A Ga atom (bonded to 5 O; to 4 O without the defect; 3.35 Å from the defect) at an O vacancy (charge +2; the missing O was bonded to 3 Ga; nearest metals Ga at 2.3 Å, Ga at 2.4 Å, Ga at 2.7 Å, Ga at 3.0 Å and Ga at 3.3 Å) in a-Ga2O3 was studied in LAK on r2SCAN geometries (remark: such values missed their lab check; a learned potential made the glass), where its quadrupole coupling C_Q of ⁷¹Ga equals 17.7 MHz.

the bimolecular gas-phase exchange WF6 + Zn(C2H5)2 → W(C2H5)F5 + Zn(C2H5)F was studied in ωB97X-D3(BJ), where its W-C distance (new bond in the first product) equals 2.11 Å, its W-C Mayer bond order (new bond in the first product) equals 1.07, its Hirshfeld charge on the W in the first product equals 0.92 e, its Zn-F distance (new bond in the second product) equals 1.76 Å, its Zn-F Mayer bond order (new bond in the second product) equals 0.79 and its Hirshfeld charge on the Zn in the second product equals 0.56 e.

Within RPBE + a wind-force scattering model, a single Al self-diffusion hop by the vacancy mechanism in cubic Al2Lu in #227 (hop length 2.72 Å, hop vector (0.25, 0, 0.25) in units of the lattice vectors a, b, c) (remark: the same calculation in r2SCAN missed its lab check; its sign is often wrong in transition metals) is found to have an electron-wind coefficient K, the wind's effective charge times the resistivity (negative if pushed along the electron flow) (current along the jump) of -183 μΩ cm.

Within optB88-vdW//r2SCAN+rVV10, the reaction N-H* + Mo(PhEt)2 → N-Mo(PhEt)(PhEt·H)* (Mo(PhEt)2 = bis(ethylbenzene)molybdenum) on amorphous Si3N4 with 4.3 NH2 and 4.3 NH per 100 Å² of surface (1.16 nm² of surface per supercell) (remark: r2SCAN+rVV10 missed its lab check on barriers; a lower path may exist; a structure isn't fully relaxed; its edge-sharing tetrahedra may be unusually reactive; one patch of a glass that a learned potential made; the slab has a lower form) is found to have a transition-state energy (relative to the separated reactants) of 0.61 eV.

Within optB88-vdW//r2SCAN+rVV10, the reaction O-H* + Hf(MeCp)2Me(OMe) → O-Hf(MeCp)2Me* + MeOH (Hf(MeCp)2Me(OMe) = methoxo(methyl)bis(methylcyclopentadienyl)hafnium) on amorphous SiO2 with 4.1 OH per nm² (1.45 nm² cell) (remark: r2SCAN+rVV10 missed its lab check on barriers; one patch of a glass that a learned potential made; the reference surface relaxed to a lower form; the slab has a lower form) is found to have an activation barrier (from the adsorbed state) of 0.68 eV and a transition-state energy (relative to the separated reactants) of -1.17 eV.

atomic O adsorbed on fluorinated α-Al2O3(0001), with 5.1 terminal F and 5.1 bridging F per nm² (adsorbate loading of 0.73 per nm²) was studied in r2SCAN+rVV10 (remark: a bond of the surface opens), where its net Bader charge on the adsorbate equals -0.71 e, its vacuum level shift on adsorption equals 0.04 eV and its magnitude of the adsorbate's Hirshfeld spin moment equals 0.00 μB.

Within rev-vdW-DF2//r2SCAN+rVV10, the reaction O(surface) + Br2(g) → 2 Br(surface) + 1/2 O2(g) on initially clean a-InGaZnO4 after O → 2 Br exchange at 3.4 O sites per nm² (periodic surface cell, 1.16 nm² in area) (remark: not checked against measurements; a rebuilt layer, which a real surface needn't reach; one patch of a glass that a learned potential made) is found to have a mean reaction energy (from zero up to this coverage) of -0.99 eV.

tetragonal Mg2Ga5 in #139 (r2SCAN-relaxed structure) was studied in hybrid DFT (HSE06), where its mean Fermi velocity equals 10.5 ×10⁵ m/s.

Within rev-vdW-DF2, isolated Pb atom on substrate-free 1H-TaS2 single layer with a through-thickness S divacancy, one S atom missing from each face at the same lateral site (remark: not checked against measurements) is found to have a barrier to pass through the sheet from where it lands of 2.79 eV.

tetragonal Hf0.75Zr0.25O2 (P42/nmc) whose O sites are 4.69% vacant, uncompensated (no applied stress, one SQS realization with cell contents Hf24Zr8O61) was studied in r2SCAN+rVV10, where its density equals 9.447 g/cm³ and its effective polar phonon frequency equals 158 cm-1.

Ca_Al in wurtzite AlN (charge state -1, free-carrier scattering neglected, directionally averaged) was studied in HSE06 (partly with r2SCAN force constants) + T-matrix and Boltzmann transport (remark: the same calculation in r2SCAN missed its lab check on dopants that give free carriers; the defect's scattering is probably a little low), where its lattice thermal conductivity at 300 K (1e17 defects/cm³) equals 339 W/(m K), its lattice thermal conductivity at 300 K (1e18 defects/cm³) equals 331 W/(m K), its lattice thermal conductivity at 300 K (1e19 defects/cm³) equals 281 W/(m K), its lattice thermal conductivity at 300 K (1e20 defects/cm³) equals 161 W/(m K) and its lattice thermal conductivity at 300 K (1e21 defects/cm³) equals 58.7 W/(m K).

gaseous ReS (name: rhenium monosulfide) was studied in ωB97M-V without VV10//ωB97X-D3(BJ) (remark: a ground state's spin is unsure), where its dipole moment equals 4.21 D.

An O atom (neighbours Ga at 1.81 Å (which has 4 O), Zn at 1.93 Å (4 O), Zn at 1.98 Å (4 O)) in non-crystalline In–Ga–Zn oxide with [In]:[Ga]:[Zn] = 2:1:1 (quenched sample no. 3, free of defects, convolved with a 1 eV broadening function, energies calibrated on the observed peak of ZnO) was studied in LAK with a full core hole on r2SCAN geometries (remark: not checked against measurements; a learned potential made the glass), where its peak cross-section of the O K-edge absorption (1st of 3 peaks) equals 1.01 Mb, its peak cross-section of the O K-edge absorption (2nd of 3 peaks) equals 0.57 Mb and its peak cross-section of the O K-edge absorption (3rd of 3 peaks) equals 0.38 Mb.

Within HSE06 ΔSCF on r2SCAN geometries, a Ga atom (neighbours O at 1.87, 1.88, 1.94, 1.96 and 2.09 Å; nearest metal Zn at 2.98 Å) in non-crystalline In–Ga–Zn oxide with [In]:[Ga]:[Zn] = 1:1:4 (non-defective cell, melt-quench realization 1) (remark: not checked against measurements; a learned potential made the glass) is found to have a core-level Ga 2p binding-energy shift (relative to its element's mean in the defect-free film) of -0.04 eV.

Within a mean-field microkinetic model on r2SCAN+rVV10//rev-vdW-DF2 (worse than guessing on published processes), thermally driven atomic layer deposition of CoSi on (100)-oriented, Co/Si-terminated CoSi via successive Co(acac)2, SiH4 and H2 doses (doses: 10 Pa for 2 s then 100 Pa for 10 s then 100 Pa for 10 s, with 5 s purges, acac: acetylacetonate) (remark: this model missed its lab check; growth from the precursor alone may be false; the model has no sink for the precursor's carbon, so any that stays limits growth; the precursor may be bound too weakly, as this method favours another spin; the slab's lower magnetic state isn't used; self-limited growth, off the film's composition) is found to have a net Co growth per cycle (400 °C) of 1.1 atoms/nm² and a net Si growth per cycle (400 °C) of 2.1 atoms/nm².

B_C in 3C-SiC (3C polytype, charge +1, spin 1, about C3v symmetry, nucleus: B with 4 Si at 1.93 to 2.02 Å, part of the defect and with the most spin) was studied in hybrid DFT (HSE06) (remark: the ground state is unsure), where its quadrupole coupling eQVzz/h of ¹¹B equals -2.18 MHz, its field-gradient asymmetry η equals 0.00, its net spin on the atom (in its Voronoi cell) equals 0.621 electrons, its net s spin on the atom (in its PAW sphere) equals 0.017 electrons and its net p spin on the atom (in its PAW sphere) equals 0.357 electrons.

Within PBE0-D3(BJ)//ωB97X-D3(BJ), ion-pair production in the gas phase (e + FeF2 → FeF⁺ + F⁻ + e) (remark: not checked against measurements) is found to have a thermochemical threshold energy at 0 K of 10.62 eV.

The reaction Hf-N + NH3 → Hf-NH2 + H-N of one molecule with one Hf-N bond in Hf2Si2O5N2 (amorphous) (single typical site: bond length 2.33 Å, Hf under attack with 6 O and 1 N neighbors, departing N with 1 Si and 3 Hf neighbors and angles to the bond of 90°, 101° and 114°) was studied in r2SCAN on r2SCAN+rVV10 geometries (remark: not checked against measurements; a learned potential made the glass; other bonds change too; the search is unsure in glasses with a metal; includes a lasting rearrangement of the glass), where its energy of the molecule beside the bond before it reacts (relative to the free gas and the empty glass) equals 0.86 eV.

charge-compensated Mg-doped tetragonal ZrO2 (P42/nmc) with Mg on 3.12% of cation sites and vacancies on 1.56% of O sites (in-plane lattice fixed to the polar phase's (001) plane at 0% biaxial strain, most stable orientation of this phase, one Zr31MgO63 special quasirandom structure) was studied in r2SCAN+rVV10 (remark: this method missed its lab check), where its energy relative to the polar Pca21 film equals 22.3 meV per formula unit.

Within r2SCAN+rVV10//rev-vdW-DF2, NH3 adsorbed on Ru(0001) precovered with 2.0 tmm per nm² (1.02 nm² cell, tmm: trimethylenemethane) (remark: the same calculation in rev-vdW-DF2 missed its lab check on clean surfaces) is found to have an adsorption energy (negative if bound) of -0.92 eV and a change in adsorption energy from the clean surface (positive if weaker) of 0.38 eV.

an isolated pair of neutral Si and Rh atoms (lowest electronic state found, relative to the separate atoms) was studied in scalar-relativistic r2SCAN (remark: not checked against measurements), where its interaction energy (1.1 Å apart) equals 57.52 eV, its interaction energy (1.2 Å apart) equals 33.62 eV, its interaction energy (1.3 Å apart) equals 18.88 eV, its interaction energy (1.4 Å apart) equals 9.681 eV, its interaction energy (1.5 Å apart) equals 3.886 eV and its interaction energy (1.6 Å apart) equals 0.252 eV.

Within HSE06 (partly with r2SCAN force constants) + T-matrix, I on P's site in zinc-blende InP in F-43m (charge +2) (remark: not checked against measurements; the defect's scattering is probably a little low; a weak resonance can come from the cell's size) is found to have a resonant phonon-scattering frequency of 3.1 THz.

the isolated neutral Na–In diatomic system (unrestricted formalism, lowest electronic state obtained) was studied in scalar-relativistic LDA (remark: unlike r2SCAN's), where its net number of unpaired spins (0.4 Å apart) equals 0.00, its net number of unpaired spins (0.9 Å apart) equals 2 and its net number of unpaired spins (2.6 Å apart) equals 0.00.

The S_O-Sr_Hf complex in monoclinic HfO2 in #14 (net charge +4, oxygen site of coordination number 3, defect symmetry C1) was studied in HSE06 at r2SCAN's lattice, where its mean distance from S to 3 O neighbours (for the defect's S) equals 1.539 Å.